Computed values

Task: estimate the r2SCAN result for Ir(Th) Σ11 (113)/[1$\bar{1}$0] symmetric tilt grain boundary, fcc Ir host with Th at the boundary (one segregated atom for every 0.86 nm² of boundary) (remark: this method missed its lab check).
Answer: solute segregation energy to the lowest-energy site from a substitutional site in bulk Ir (negative if bound) -1.18 eV

Q: What does RPBE give for Cu at the Ir/TiN coincidence phase boundary with (111) planes facing each other and N-terminated TiN (A = 1.02 nm² per solute, coincidence lattice of 16:13 surface meshes, azimuthal rotation 13.9°, TiN strained by 0.8% and 0.8%) (remark: not checked against measurements; an idealized interface, with no sites tried inside the TiN)?
A: The solute segregation energy to the lowest-energy site from a substitutional site in bulk Ir (negative if bound) is -0.75 eV.